Simulation summary

Compound  Space group  Case  Theory  Density of states within about 0.4 eV of the Fermi energy [states/eV per atom]
CaYNi2As2  P63/mmc  neutral Ca-on-As antisite, 36-atom cell  r²SCAN  0.466